Computed values

1. In4Bi in P-3m1, sheared by +3.6% between the [0001] and [11-20] axes: r2SCAN theoretical band gap Eg 0.00 eV
2. Y5O7 in C2/m, +4.5% axial strain in the [010] direction: HSE06 theoretical band gap Eg 0.00 eV
3. Nb3PbO6 in P6322: HSE06 theoretical band gap Eg 0.00 eV
4. Mg4SeSTe2 in C2: DD-RSH-CAM theoretical band gap Eg 3.72 eV
5. Al6Te2Se3S in P3m1: HSE06+D3 theoretical band gap Eg 1.63 eV
6. CsTiSe2 in C2/c, (100)-plane biaxial strain: -3%, cell clamped out of plane: r2SCAN theoretical band gap Eg 0.89 eV
7. C10HgMn2O10 in P-1: vdW-DF-C09 theoretical band gap Eg 3.08 eV
8. C5H4O3 in P21/c, P = 8 GPa: HSE06+D3 theoretical band gap Eg 4.18 eV
9. Ag5F4I in I4/m, (001)-plane biaxial strain: +2.25%, cell clamped out of plane: PBEsol+D3(BJ) theoretical band gap Eg 0.28 eV
10. Si2HCl5 in P21/c, P = 1 GPa: HSEsol theoretical band gap Eg 5.81 eV
11. LaLuH2O2S2 in Pm: BLYP theoretical band gap Eg 2.74 eV
12. Sr3Al3Si2NbO14 in P321: HSE06 theoretical band gap Eg 5.65 eV
13. SrPdAs2O6 in R3m: HSE06 theoretical band gap Eg 2.17 eV
14. Sr2TaO4 in I4/mmm: MS2 theoretical band gap Eg 0.00 eV
15. černýite (copper cadmium tin sulfide): HSE06 theoretical band gap Eg 1.24 eV [lab value: band gap = 1.4 eV (tetragonal)]
16. CdAuF5 in P-1, -1.5% (001) biaxial strain: evGW0@r2SCAN theoretical band gap Eg 6.51 eV